Relaxed structures from a DFT study of interstitial O near the interface of amorphous Al2O3 on bixbyite In2O3(001)

They can include metastable forms and reference structures, such as a clean host or a free molecule. Learned potentials proposed many of the starting structures, and made any amorphous part.

A periodic cell (Al44In48O139, charge +1, net moment 1 μB), relaxed in r2SCAN:
231
Lattice="10.1571 0 0 0 10.1571 0 0 0 26.5713" pbc="T T T"
O 6.701 4.104 0.049
O 2.121 4.527 0.151
O 3.892 9.326 0.306
In 0.182 4.929 0.996
In 2.623 7.703 0.963
In 5.291 5.376 1.147
In 0.202 9.78 1.054
In 7.953 2.694 1.163
In 2.759 2.755 1.168
In 7.616 7.704 1.161
In 5.253 0.482 1.284
O 9.318 1.207 2.064
O 1.207 6.39 2.113
O 6.321 9.058 2.112
O 4.264 3.953 2.201
O 3.99 6.715 2.284
O 1.707 9.116 2.39
O 3.653 1.286 2.508
O 8.816 4.138 2.466
O 6.756 6.265 2.469
O 9.078 8.626 2.457
O 6.524 1.7 2.58
O 1.408 3.604 2.579
In 2.686 5.183 3.31
In 7.834 0.096 3.351
In 0.478 7.718 3.647
In 5.514 7.679 3.632
In 10.033 2.658 3.659
In 4.954 2.623 3.767
In 2.641 0.128 3.964
In 7.798 5.211 4.021
O 3.962 8.627 4.683
O 8.786 1.271 4.843
O 1.376 1.702 4.826
O 6.479 3.658 4.823
O 1.726 6.306 4.849
O 9.101 6.793 4.791
O 6.772 9.106 4.8
O 3.688 4.084 4.894
O 4.093 1.251 5.19
O 9.264 4.043 5.205
O 6.328 6.396 5.218
O 1.237 9.088 5.184
In 5.134 9.803 6.137
In 0.173 0.487 6.225
In 7.895 2.788 6.229
In 0.165 5.57 6.229
In 2.645 7.725 6.199
In 7.752 7.762 6.207
In 2.748 2.661 6.254
In 5.232 4.876 6.251
O 6.644 1.15 6.788
O 1.274 4.027 7.198
O 4.107 6.433 7.176
O 9.19 9.108 7.173
O 5.37 1.305 7.547
O 8.725 6.342 7.544
O 3.57 9.125 7.526
O 1.748 1.272 7.579
O 9.153 1.733 7.641
O 6.798 4.07 7.595
O 1.319 6.8 7.641
O 6.397 8.734 7.602
O 3.995 3.734 7.71
In 7.772 0.149 8.416
In 2.667 5.261 8.45
In 4.857 7.79 8.745
In 0.52 2.713 8.775
In 9.956 7.79 8.767
In 5.493 2.858 8.955
In 2.708 0.175 9.1
In 7.78 5.265 9.11
O 6.421 6.847 9.843
O 6.831 1.337 9.908
O 9.129 3.689 9.873
O 1.335 8.773 9.884
O 8.731 9.22 9.945
O 3.986 1.772 10.018
O 1.712 4.146 10.008
O 3.635 6.404 9.973
O 9.2 6.457 10.335
O 4.104 9.177 10.303
O 1.25 1.375 10.354
O 6.402 4.132 10.388
In 5.211 0.555 11.32
In 7.831 2.722 11.288
In 0.147 4.909 11.319
In 5.25 5.671 11.321
In 7.732 7.813 11.293
In 2.683 7.853 11.301
In 0.129 10.012 11.31
In 2.647 2.696 11.398
O 4.13 4.078 12.183
O 6.289 9.165 12.232
O 1.242 6.461 12.345
O 9.204 1.396 12.395
O 6.431 1.842 12.615
O 6.81 6.409 12.634
O 8.77 4.149 12.665
O 4.027 6.929 12.702
O 9.1 8.79 12.653
O 1.688 9.221 12.667
O 1.366 3.689 12.801
O 3.619 1.346 12.884
In 7.683 0.166 13.429
In 2.739 5.315 13.403
In 4.937 2.797 13.833
In 0.408 7.765 13.812
In 5.508 7.799 13.949
In 9.989 2.769 13.955
In 7.888 5.35 14.175
In 2.544 0.11 14.291
O 3.916 4.375 14.844
O 8.935 7.015 14.909
O 6.976 9.011 14.882
O 4.145 9.104 15.027
O 1.066 1.461 15.121
O 6.724 3.619 15.06
O 8.678 1.165 15.206
O 5.795 1.311 15.185
O 2.099 6.329 15.248
O 6.13 6.215 15.279
O 9.353 4.197 15.393
O 1.101 8.952 15.449
Al 7.254 2.052 15.782
Al 7.982 8.109 15.942
Al 4.759 0.233 16.076
Al 10.126 0.216 16.112
Al 5.975 4.763 16.216
O 3.34 1.243 16.338
Al 3.085 5.006 16.301
O 1.64 3.94 16.46
Al 1.704 7.387 16.659
Al 1.894 2.147 16.773
Al 0.08 4.822 16.769
O 9.114 9.092 16.926
O 4.624 4.122 17.166
O 0.172 6.549 17.263
O 7.436 4.903 17.364
O 7.027 7.663 17.355
O 7.319 2.122 17.55
O 5.629 10.007 17.528
O 0.587 1.134 17.559
O 3.027 6.28 17.593
O 1.423 8.594 17.996
Al 9.827 8.132 18.336
Al 7.999 3.536 18.411
O 9.774 4 18.386
Al 7.431 6.328 18.376
O 2.397 2.828 18.542
Al 5.851 8.456 18.475
Al 4.123 3.236 18.59
Al 6.525 0.887 18.7
O 4.172 8.239 18.965
O 5.919 6.512 19.236
Al 0.709 0.722 19.287
Al 3.785 6.428 19.288
Al 2.558 8.768 19.303
O 4.995 1.85 19.384
O 8.74 6.957 19.429
Al 1.065 3.595 19.481
O 6.813 9.442 19.575
O 9.719 9.519 19.631
O 6.897 3.957 19.71
O 4.174 4.59 19.712
O 2.407 0.294 19.78
O 7.694 1.473 20.026
O 2.169 7.256 20.116
O 0.252 2.185 20.225
Al 5.866 5.293 20.601
Al 8.208 9.875 20.649
O 1.786 4.713 20.657
Al 3.909 1.013 20.756
Al 6.472 2.578 20.894
O 4.357 6.349 21.201
Al 8.458 6.809 21.23
Al 1.501 6.313 21.436
O 3.067 2.421 21.534
Al 3.589 4.219 21.485
Al 9.275 2.295 21.64
O 5.534 1.202 21.709
O 7.177 5.752 21.748
O 5.406 3.927 21.779
O 7.864 8.409 21.787
O 3.702 9.482 21.755
O 9.114 0.556 22.045
O 9.946 6.146 21.952
O 7.756 3.018 22.067
Al 3.953 7.733 22.178
O 0.181 3.377 22.622
O 2.315 7.292 22.734
Al 1.878 2.787 22.919
O 1.451 0.911 22.965
Al 6.824 4.216 23.075
O 2.81 4.447 23.082
Al 2.902 10.119 23.185
Al 6.964 8.323 23.333
Al 10.114 0.039 23.4
Al 5.696 1.152 23.444
Al 9.87 4.964 23.379
O 5.216 7.822 23.474
O 0.052 8.525 23.936
O 6.889 10.023 23.993
O 4.091 0.856 24.12
O 6.169 2.693 24.116
O 8.309 4.695 24.123
O 5.906 5.329 24.246
O 7.86 7.316 24.446
O 0.847 5.795 24.49
Al 1.708 7.583 24.472
O 2.521 9.214 24.6
O 1.735 2.974 24.694
O 9.475 1.02 24.796
Al 2.468 4.758 24.938
Al 4.907 6.663 24.856
O 3.178 6.642 25.241
Al 7.892 0.384 25.384
Al 7.419 5.681 25.362
Al 9.384 7.745 25.38
Al 0.497 2.148 25.594
O 4.295 4.359 25.6
Al 3.228 0.345 25.734
Al 5.539 2.983 25.724
O 6.016 6.789 26.294
O 0.872 7.98 26.272
O 8.565 9.155 26.306
O 6.865 1.354 26.408
O 1.605 1.036 26.534
O 4.269 1.856 26.456
O 9.664 3.196 26.549
O 8.789 6.311 26.529

A periodic cell (Al44In48O139, charge -1, net moment 1 μB), relaxed in r2SCAN:
231
Lattice="10.1571 0 0 0 10.1571 0 0 0 26.5713" pbc="T T T"
O 6.509 4.042 0.101
O 1.963 4.507 0.238
O 3.895 9.453 0.313
In 2.682 7.755 0.95
In 7.892 2.688 1.116
In 0.099 4.947 1.084
In 7.611 7.755 1.139
In 0.217 9.824 1.057
In 5.296 0.564 1.231
In 2.721 2.787 1.207
In 5.36 5.437 1.256
O 9.33 1.234 2.072
O 1.217 6.424 2.13
O 6.315 9.094 2.115
O 4.214 4.029 2.209
O 4.015 6.78 2.328
O 1.728 9.153 2.379
O 3.656 1.329 2.467
O 8.759 4.127 2.469
O 6.806 6.338 2.51
O 9.082 8.652 2.453
O 6.523 1.736 2.594
O 1.383 3.628 2.651
In 7.828 0.116 3.336
In 2.676 5.211 3.337
In 0.476 7.739 3.643
In 10.033 2.648 3.688
In 4.943 2.673 3.735
In 5.528 7.763 3.678
In 2.672 0.145 3.954
In 7.806 5.224 4.048
O 3.982 8.689 4.74
O 8.794 1.262 4.838
O 6.473 3.684 4.802
O 9.11 6.796 4.803
O 6.786 9.17 4.838
O 1.406 1.694 4.855
O 3.685 4.088 4.916
O 1.71 6.308 4.865
O 4.143 1.278 5.107
O 9.24 4.024 5.227
O 6.33 6.426 5.223
O 1.236 9.087 5.166
In 0.18 0.481 6.22
In 7.839 2.722 6.208
In 5.232 4.896 6.245
In 0.16 5.541 6.243
In 2.644 7.715 6.183
In 7.746 7.779 6.209
In 2.85 2.585 6.334
In 5.148 9.943 6.253
O 6.544 1.281 7
O 1.293 4 7.208
O 4.102 6.425 7.164
O 9.191 9.104 7.169
O 8.711 6.345 7.55
O 1.694 1.247 7.601
O 9.148 1.726 7.635
O 6.798 4.075 7.563
O 1.301 6.775 7.645
O 6.386 8.734 7.622
O 3.506 9.008 7.563
O 4.424 1.213 7.716
O 4.027 3.802 7.731
In 7.758 0.16 8.384
In 2.658 5.256 8.446
In 4.837 7.766 8.732
In 0.509 2.704 8.773
In 5.503 2.689 8.799
In 9.956 7.788 8.76
In 2.803 0.222 9.072
In 7.748 5.234 9.086
O 6.401 6.823 9.837
O 6.781 1.286 9.919
O 9.106 3.668 9.872
O 1.333 8.778 9.886
O 8.713 9.219 9.929
O 1.69 4.152 10.021
O 3.618 6.392 9.98
O 4 1.824 10.161
O 6.354 4.07 10.32
O 9.176 6.445 10.33
O 4.112 9.173 10.321
O 1.255 1.38 10.362
In 7.773 2.711 11.264
In 0.12 4.899 11.306
In 5.234 5.615 11.282
In 7.711 7.804 11.262
In 2.678 7.855 11.285
In 0.13 10.008 11.277
In 5.19 0.551 11.361
In 2.624 2.703 11.429
O 4.127 4.074 12.22
O 6.281 9.147 12.248
O 1.225 6.449 12.345
O 9.182 1.38 12.379
O 8.737 4.125 12.646
O 6.792 6.387 12.612
O 9.089 8.78 12.629
O 6.431 1.826 12.661
O 4.018 6.918 12.691
O 1.675 9.207 12.678
O 1.337 3.689 12.812
O 3.604 1.328 12.945
In 7.686 0.138 13.425
In 2.735 5.313 13.395
In 0.388 7.762 13.788
In 9.967 2.737 13.929
In 4.916 2.765 13.87
In 5.512 7.771 13.931
In 7.865 5.33 14.147
In 2.554 0.065 14.309
O 3.841 4.306 14.841
O 8.916 7.002 14.88
O 6.977 8.987 14.896
O 4.148 9.034 15.04
O 1.05 1.424 15.106
O 6.71 3.585 15.091
O 8.67 1.139 15.212
O 5.776 1.26 15.234
O 6.116 6.176 15.267
O 2.113 6.301 15.259
O 9.328 4.181 15.35
O 1.091 8.91 15.461
Al 7.236 2.009 15.79
Al 7.99 8.086 15.955
Al 4.764 0.143 16.111
Al 10.122 0.19 16.105
Al 6.008 4.755 16.249
O 3.328 1.16 16.317
Al 3.045 4.951 16.296
O 1.596 3.883 16.433
Al 1.901 2.098 16.737
Al 0.051 4.794 16.725
Al 1.663 7.337 16.66
O 9.125 9.075 16.939
O 4.629 4.102 17.139
O 0.109 6.524 17.213
O 7.451 4.883 17.392
O 7.062 7.614 17.37
O 0.611 1.091 17.548
O 7.303 2.061 17.56
O 2.852 6.144 17.645
O 5.576 9.894 17.598
O 1.459 8.522 18.033
O 9.757 3.95 18.323
Al 7.993 3.482 18.404
Al 7.584 6.323 18.402
Al 9.86 8.136 18.365
O 2.441 2.78 18.482
Al 4.163 3.196 18.561
Al 5.851 8.298 18.584
Al 6.518 0.81 18.718
O 4.14 8.006 18.995
Al 0.753 0.704 19.278
O 5.013 1.813 19.382
Al 1.085 3.592 19.358
Al 3.368 6.23 19.397
O 6.197 6.588 19.397
Al 2.594 8.72 19.362
O 8.893 6.951 19.455
O 6.816 9.401 19.612
O 9.74 9.531 19.622
O 6.927 3.904 19.718
O 4.278 4.563 19.662
O 2.454 0.272 19.772
O 7.719 1.438 20.042
O 0.298 2.192 20.172
O 1.87 4.871 20.271
O 2.101 7.32 20.299
Al 5.941 5.308 20.593
Al 8.234 9.829 20.667
Al 3.938 1.012 20.771
Al 6.491 2.562 20.911
O 4.291 6.264 21.215
Al 8.566 6.779 21.256
Al 3.69 4.242 21.423
O 3.106 2.477 21.51
Al 9.264 2.264 21.562
Al 1.659 6.164 21.64
O 5.543 1.217 21.731
O 7.308 5.673 21.73
O 5.449 3.94 21.785
O 7.901 8.365 21.803
O 3.743 9.491 21.763
O 9.169 0.535 22.02
O 10.049 6.112 22.001
O 7.762 2.949 22.097
Al 3.994 7.719 22.196
O 0.153 3.387 22.5
O 2.505 4.676 22.704
Al 1.832 2.851 22.809
O 1.495 0.966 22.924
O 2.4 7.353 22.856
Al 6.939 4.233 23.081
Al 2.936 10.148 23.191
Al 6.95 8.285 23.348
Al 0.011 0.071 23.396
Al 9.953 4.948 23.402
Al 5.741 1.181 23.476
O 5.224 7.741 23.486
O 0.109 8.565 23.942
O 6.912 10.016 23.975
O 4.117 0.909 24.105
O 6.172 2.729 24.15
O 8.43 4.66 24.166
O 6.127 5.392 24.157
O 7.954 7.358 24.433
O 0.857 5.867 24.549
Al 1.758 7.703 24.54
O 1.672 3.138 24.586
O 2.494 9.351 24.643
O 9.504 1.054 24.771
Al 4.837 6.355 24.887
Al 2.339 4.864 25.126
O 4.121 4.581 25.294
Al 7.487 5.776 25.274
Al 7.939 0.352 25.37
O 3.14 6.804 25.429
Al 9.452 7.759 25.389
Al 0.484 2.247 25.567
Al 5.289 3.273 25.569
Al 3.242 0.467 25.739
O 6.024 6.733 26.278
O 0.887 8.059 26.306
O 8.62 9.143 26.293
O 4.241 2.006 26.4
O 1.608 1.161 26.505
O 6.954 1.184 26.497
O 9.601 3.224 26.54
O 8.798 6.333 26.539

A periodic cell (Al44In48O139, net moment 2 μB), relaxed in r2SCAN:
231
Lattice="10.1571 0 0 0 10.1571 0 0 0 26.5713" pbc="T T T"
O 6.504 4.032 0.11
O 1.97 4.514 0.246
O 3.889 9.464 0.333
In 2.683 7.76 0.937
In 0.22 9.824 1.046
In 7.887 2.691 1.106
In 0.094 4.957 1.059
In 7.603 7.755 1.122
In 5.297 0.57 1.237
In 2.72 2.784 1.211
In 5.35 5.429 1.241
O 9.327 1.234 2.073
O 1.209 6.427 2.125
O 6.314 9.094 2.119
O 4.214 4.026 2.218
O 4.011 6.783 2.325
O 9.077 8.653 2.449
O 1.726 9.159 2.393
O 3.669 1.332 2.523
O 8.758 4.129 2.466
O 6.799 6.336 2.504
O 6.517 1.738 2.612
O 1.385 3.621 2.656
In 7.836 0.118 3.313
In 2.668 5.221 3.303
In 0.475 7.749 3.627
In 10.009 2.655 3.662
In 5.526 7.754 3.653
In 4.931 2.671 3.754
In 2.667 0.146 3.971
In 7.803 5.227 4.033
O 4.004 8.705 4.749
O 8.774 1.267 4.844
O 1.375 1.693 4.838
O 6.465 3.685 4.81
O 9.109 6.803 4.795
O 6.798 9.176 4.832
O 3.667 4.112 4.908
O 1.716 6.317 4.856
O 4.118 1.31 5.234
O 9.241 4.035 5.226
O 6.322 6.431 5.221
O 1.246 9.088 5.182
In 0.164 0.482 6.216
In 7.844 2.736 6.2
In 5.228 4.893 6.231
In 0.16 5.568 6.227
In 2.653 7.712 6.162
In 7.753 7.77 6.2
In 5.223 9.943 6.192
In 2.733 2.654 6.265
O 6.494 1.334 7.043
O 1.283 4.03 7.208
O 4.096 6.425 7.186
O 9.181 9.111 7.17
O 8.725 6.35 7.547
O 3.532 9.064 7.54
O 1.69 1.263 7.594
O 9.13 1.733 7.633
O 6.806 4.105 7.556
O 1.325 6.799 7.64
O 6.391 8.733 7.601
O 4.036 3.693 7.686
O 4.553 0.851 8.074
In 7.752 0.159 8.392
In 2.679 5.24 8.445
In 0.497 2.709 8.771
In 5.568 2.712 8.782
In 4.851 7.795 8.756
In 9.948 7.786 8.757
In 2.678 0.185 9.119
In 7.759 5.253 9.093
O 6.405 6.836 9.837
O 6.798 1.306 9.919
O 9.108 3.674 9.87
O 1.313 8.768 9.892
O 8.71 9.219 9.931
O 1.696 4.143 10.004
O 3.623 6.396 9.968
O 4.011 1.846 10.088
O 6.36 4.082 10.309
O 9.18 6.448 10.329
O 4.068 9.176 10.327
O 1.249 1.374 10.37
In 5.19 0.548 11.335
In 7.777 2.722 11.28
In 0.12 4.899 11.31
In 5.236 5.618 11.287
In 2.668 7.838 11.305
In 7.714 7.804 11.279
In 0.107 10.005 11.306
In 2.626 2.708 11.42
O 4.123 4.062 12.195
O 6.274 9.148 12.235
O 1.222 6.447 12.345
O 9.17 1.383 12.381
O 6.414 1.827 12.64
O 8.735 4.131 12.644
O 6.79 6.382 12.61
O 9.081 8.779 12.643
O 4.018 6.899 12.688
O 1.667 9.205 12.672
O 1.328 3.684 12.791
O 3.603 1.321 12.887
In 7.664 0.143 13.437
In 2.726 5.303 13.399
In 0.386 7.756 13.805
In 9.965 2.737 13.938
In 4.913 2.753 13.871
In 5.506 7.76 13.938
In 7.859 5.326 14.156
In 2.553 0.069 14.301
O 3.812 4.268 14.826
O 8.909 6.997 14.879
O 6.972 8.973 14.892
O 4.148 9.04 15.017
O 1.052 1.424 15.094
O 6.706 3.579 15.09
O 8.67 1.138 15.207
O 5.789 1.246 15.211
O 9.326 4.181 15.348
O 6.097 6.157 15.26
O 2.125 6.303 15.253
O 1.095 8.914 15.455
Al 7.238 2.008 15.793
Al 7.993 8.086 15.959
Al 4.77 0.139 16.101
Al 10.128 0.187 16.104
O 3.335 1.167 16.282
Al 6.021 4.749 16.263
Al 3.049 4.94 16.294
O 1.592 3.881 16.426
Al 1.908 2.099 16.734
Al 0.048 4.788 16.731
Al 1.671 7.324 16.669
O 9.128 9.075 16.936
O 4.628 4.097 17.128
O 0.112 6.52 17.207
O 7.461 4.878 17.394
O 7.06 7.606 17.364
O 0.621 1.089 17.541
O 7.3 2.062 17.558
O 2.856 6.136 17.642
O 5.577 9.895 17.589
O 1.462 8.518 18.029
O 9.762 3.946 18.326
Al 7.999 3.474 18.415
Al 7.588 6.321 18.405
Al 9.864 8.136 18.366
O 2.447 2.781 18.474
Al 4.169 3.2 18.562
Al 5.853 8.297 18.581
Al 6.515 0.81 18.718
O 4.142 8.006 18.988
Al 0.756 0.705 19.277
O 5.013 1.813 19.379
Al 1.093 3.589 19.363
Al 3.381 6.235 19.395
O 6.199 6.589 19.397
Al 2.595 8.719 19.361
O 8.898 6.952 19.453
O 6.818 9.403 19.605
O 9.742 9.533 19.618
O 6.928 3.908 19.72
O 4.284 4.566 19.659
O 2.457 0.272 19.769
O 7.72 1.443 20.035
O 0.302 2.191 20.173
O 1.881 4.861 20.285
O 2.104 7.316 20.294
Al 5.943 5.31 20.596
Al 8.236 9.832 20.663
Al 3.938 1.014 20.77
Al 6.493 2.563 20.912
O 4.294 6.268 21.213
Al 8.569 6.781 21.256
Al 3.687 4.244 21.421
O 3.107 2.476 21.512
Al 9.271 2.267 21.566
Al 1.663 6.166 21.639
O 5.545 1.219 21.73
O 7.31 5.675 21.733
O 5.449 3.942 21.787
O 7.903 8.368 21.8
O 3.745 9.494 21.767
O 9.171 0.537 22.018
O 10.054 6.114 22.002
O 7.765 2.95 22.098
Al 3.997 7.721 22.195
O 0.158 3.386 22.508
O 2.514 4.676 22.72
Al 1.839 2.852 22.816
O 1.498 0.968 22.934
O 2.403 7.353 22.856
Al 6.941 4.234 23.078
Al 2.94 10.151 23.195
Al 6.951 8.289 23.342
Al 0.012 0.073 23.394
Al 9.957 4.951 23.401
Al 5.742 1.182 23.474
O 5.226 7.74 23.488
O 0.116 8.567 23.944
O 6.911 10.018 23.976
O 4.119 0.915 24.114
O 6.175 2.727 24.156
O 8.434 4.662 24.166
O 6.127 5.39 24.161
O 7.956 7.364 24.431
Al 1.762 7.704 24.534
O 1.679 3.136 24.596
O 0.857 5.871 24.557
O 2.502 9.351 24.65
O 9.505 1.051 24.776
Al 4.84 6.362 24.883
Al 2.343 4.863 25.126
O 4.126 4.587 25.315
Al 7.493 5.783 25.261
Al 7.938 0.351 25.368
O 3.144 6.81 25.434
Al 9.457 7.761 25.383
Al 0.485 2.245 25.566
Al 5.288 3.271 25.569
Al 3.244 0.468 25.741
O 6.029 6.737 26.281
O 0.887 8.067 26.314
O 8.621 9.142 26.294
O 4.241 2.005 26.42
O 1.61 1.164 26.518
O 6.957 1.174 26.51
O 9.603 3.222 26.543
O 8.8 6.334 26.536

A periodic cell (Al44In48O139, charge -1, net moment 1 μB), relaxed in r2SCAN:
231
Lattice="10.1571 0 0 0 10.1571 0 0 0 26.5713" pbc="T T T"
O 1.957 4.498 0.223
O 3.877 9.492 0.325
In 2.719 7.763 0.95
In 0.118 5.028 1.014
In 7.61 7.813 1.105
In 0.235 9.855 1.072
In 2.71 2.792 1.225
In 7.844 2.775 1.161
In 5.288 0.574 1.251
In 5.52 5.407 1.351
O 9.317 1.285 2.099
O 1.258 6.458 2.117
O 6.307 9.106 2.1
O 4.155 4.05 2.174
O 4.062 6.788 2.345
O 1.75 9.176 2.406
O 3.663 1.362 2.536
O 6.672 4.013 2.489
O 8.954 4.24 2.509
O 9.12 8.693 2.454
O 6.909 6.542 2.583
O 6.474 1.552 2.714
O 1.41 3.631 2.695
In 7.857 0.095 3.341
In 2.694 5.253 3.302
In 0.49 7.75 3.64
In 4.999 2.72 3.73
In 10.014 2.671 3.696
In 5.543 7.787 3.663
In 2.695 0.166 3.984
In 7.729 5.174 4.052
O 1.37 1.693 4.848
O 9.118 6.792 4.806
O 4.02 8.725 4.769
O 8.778 1.248 4.894
O 3.682 4.147 4.9
O 1.741 6.348 4.874
O 6.813 9.173 4.877
O 6.412 3.595 5.038
O 1.268 9.101 5.204
O 4.122 1.336 5.27
O 9.191 4.009 5.27
O 6.313 6.404 5.256
In 0.174 0.472 6.229
In 2.717 2.702 6.207
In 0.156 5.57 6.2
In 7.763 7.743 6.205
In 2.683 7.766 6.206
In 5.242 9.966 6.205
In 7.805 2.662 6.285
In 5.231 4.877 6.287
O 6.344 1.325 7.236
O 1.274 4.037 7.202
O 4.098 6.427 7.217
O 9.193 9.098 7.189
O 1.737 1.276 7.59
O 6.816 4.099 7.645
O 8.742 6.338 7.571
O 1.344 6.806 7.646
O 6.419 8.719 7.632
O 3.65 9.193 7.552
O 9.133 1.691 7.681
O 4.023 3.647 7.705
In 7.754 0.131 8.418
In 2.679 5.234 8.434
In 0.516 2.692 8.762
In 5.582 2.689 8.802
In 4.867 7.781 8.754
In 9.956 7.764 8.757
In 2.687 0.153 9.105
In 7.781 5.235 9.122
O 4.022 1.719 9.95
O 9.131 3.643 9.889
O 6.415 6.814 9.857
O 1.33 8.744 9.895
O 6.802 1.255 9.976
O 1.721 4.116 9.994
O 3.633 6.368 9.978
O 8.727 9.191 9.953
O 4.091 9.139 10.33
O 1.258 1.347 10.368
O 6.375 4.048 10.357
O 9.199 6.423 10.352
In 5.197 0.519 11.339
In 7.79 2.693 11.294
In 0.142 4.86 11.309
In 5.246 5.597 11.29
In 2.682 7.808 11.303
In 7.728 7.779 11.29
In 0.122 9.981 11.309
In 2.679 2.667 11.353
O 4.133 4.023 12.183
O 6.281 9.118 12.248
O 1.231 6.416 12.345
O 9.184 1.355 12.39
O 6.798 6.361 12.622
O 6.424 1.8 12.662
O 8.752 4.107 12.655
O 4.023 6.866 12.697
O 9.095 8.755 12.658
O 1.68 9.172 12.674
O 1.355 3.634 12.764
O 3.618 1.291 12.859
In 7.676 0.117 13.438
In 2.728 5.261 13.383
In 0.399 7.721 13.81
In 4.914 2.73 13.865
In 9.983 2.722 13.928
In 5.51 7.742 13.938
In 7.861 5.302 14.159
In 2.554 0.054 14.291
O 3.804 4.242 14.822
O 8.909 6.977 14.883
O 6.972 8.958 14.899
O 4.147 9.027 15.013
O 1.053 1.403 15.089
O 6.702 3.564 15.092
O 8.67 1.118 15.21
O 5.78 1.234 15.22
O 2.111 6.287 15.243
O 9.326 4.156 15.346
O 6.089 6.14 15.262
O 1.095 8.897 15.456
Al 7.237 1.99 15.789
Al 7.994 8.069 15.96
Al 4.763 0.123 16.102
Al 10.126 0.17 16.101
O 3.327 1.149 16.28
Al 6.016 4.735 16.265
Al 3.04 4.927 16.287
O 1.585 3.866 16.418
Al 1.903 2.085 16.735
Al 0.04 4.772 16.728
Al 1.66 7.309 16.669
O 9.127 9.059 16.936
O 4.618 4.088 17.126
O 0.102 6.503 17.207
O 7.46 4.869 17.389
O 7.057 7.596 17.363
O 0.613 1.076 17.538
O 7.291 2.046 17.553
O 2.84 6.125 17.633
O 5.566 9.877 17.59
O 1.452 8.503 18.032
O 9.749 3.929 18.318
Al 7.986 3.458 18.41
Al 7.583 6.311 18.405
Al 9.855 8.13 18.375
O 2.436 2.774 18.468
Al 4.158 3.193 18.564
Al 5.839 8.279 18.583
Al 6.501 0.796 18.719
O 4.124 7.991 18.982
Al 0.741 0.698 19.277
O 4.995 1.799 19.37
Al 1.08 3.585 19.357
Al 3.328 6.213 19.401
O 6.184 6.578 19.382
Al 2.587 8.716 19.366
O 8.886 6.951 19.455
O 6.805 9.387 19.606
O 9.727 9.529 19.62
O 6.898 3.893 19.697
O 4.261 4.563 19.656
O 2.443 0.271 19.759
O 7.702 1.432 20.027
O 0.289 2.186 20.166
O 1.855 4.89 20.24
O 2.084 7.325 20.305
Al 5.926 5.306 20.583
Al 8.217 9.825 20.674
Al 3.924 1.008 20.772
Al 6.481 2.558 20.907
O 4.277 6.264 21.216
Al 8.557 6.787 21.265
Al 3.688 4.243 21.427
O 3.095 2.48 21.501
Al 9.26 2.268 21.566
O 5.535 1.208 21.719
O 7.304 5.665 21.697
Al 1.65 6.169 21.651
O 5.44 3.937 21.768
O 7.885 8.368 21.818
O 3.72 9.494 21.759
O 9.153 0.539 22.021
O 10.041 6.121 22.003
O 7.757 2.96 22.074
Al 3.987 7.72 22.208
O 0.144 3.397 22.485
O 2.479 4.68 22.679
Al 1.816 2.852 22.804
O 1.479 0.968 22.912
O 2.391 7.36 22.87
Al 6.93 4.25 23.064
Al 2.917 10.148 23.193
Al 10.151 0.083 23.407
Al 9.937 4.954 23.402
Al 6.941 8.285 23.384
Al 5.727 1.174 23.468
O 5.206 7.78 23.496
O 0.093 8.574 23.947
O 6.905 10.032 24.002
O 4.099 0.922 24.099
O 6.155 2.731 24.105
O 8.414 4.657 24.147
O 6.104 5.436 24.101
O 7.929 7.343 24.464
O 1.647 3.142 24.576
O 0.848 5.864 24.551
Al 1.746 7.718 24.561
O 2.474 9.374 24.657
O 9.496 1.083 24.774
Al 4.826 6.355 24.908
Al 2.326 4.862 25.114
O 4.093 4.584 25.213
Al 7.434 5.69 25.323
Al 7.928 0.405 25.394
O 3.13 6.824 25.45
Al 9.427 7.768 25.39
Al 5.288 3.314 25.515
Al 0.461 2.279 25.586
Al 3.238 0.499 25.738
O 5.995 6.736 26.305
O 0.875 8.068 26.316
O 8.621 9.182 26.293
O 4.254 2.041 26.406
O 6.606 4.164 26.422
O 1.601 1.191 26.519
O 6.959 1.245 26.537
O 8.795 6.345 26.546
O 9.577 3.251 26.563
